Q: What does DFT (PBEsol) give for the orthorhombic NiAl$_{2}$ (001) surface (Immm, orthorhombic) (4.0 Å film)?
A: The density of states within about 0.2 eV of the Fermi energy is 0.760 states/eV per atom.